Calculations on ordered Rb₀.₆Li₀.₄I in Immm with SevenNet-l3i5+D3(BJ) (machine-learned potential) yield a bulk modulus of 16 GPa.